* MoAl5 (space group P6322), neutral V_{Mo} defect, 48-atom cell, Mo-rich growth conditions: PET-OMat-S (machine-learned potential) E_form 3.09 eV